Computed values

HfTi3 (P63/mmc)
functional: r²SCAN
bulk modulus: 114 GPa

tetragonal Al$_{4}$FeMn (P4/mmm)
functional: r²SCAN
bulk modulus: 116 GPa

Aurivillius-phase Ta$_{2}$Bi$_{2}$CaO$_{9}$ (Cmc2$_{1}$)
functional: r²SCAN
bulk modulus: 83 GPa

orthorhombic Au$_{2}$PdZr (Pmmn)
functional: r²SCAN
bulk modulus: 164 GPa

beta-Ga$_{2}$O$_{3}$ (C2/m)
functional: r²SCAN
bulk modulus: 182 GPa
lab value: bulk modulus = 185 GPa (β, single crystal)

ScSe2 (C2/m)
functional: r²SCAN
bulk modulus: 44 GPa

rhombohedral Sn$_{2}$Au$_{3}$Li$_{3}$ (R3m)
functional: r²SCAN
bulk modulus: 62 GPa

hexagonal In$_{3}$Pd$_{2}$Lu$_{3}$ (P$\bar{6}$2m)
functional: r²SCAN
bulk modulus: 86 GPa

double perovskite InBa$_{2}$SbO$_{6}$
functional: r²SCAN
bulk modulus: 149 GPa

orthorhombic HfRh$_{2}$Si (Cmcm)
functional: r²SCAN
bulk modulus: 218 GPa

TiMo (Cmmm)
functional: r²SCAN
bulk modulus: 184 GPa

L12 Fe3Ga (Pm-3m)
functional: r²SCAN
bulk modulus: 173 GPa

SrPd2Si2 (I4/mmm)
functional: r²SCAN
bulk modulus: 100 GPa

tetragonal Zn$_{4}$ScLi$_{2}$ (I4/mmm)
functional: r²SCAN
bulk modulus: 66 GPa

orthorhombic IrRh$_{2}$ (Cmcm)
functional: r²SCAN
bulk modulus: 315 GPa

Cr2B (Fddd)
functional: PBEsol
bulk modulus: 316 GPa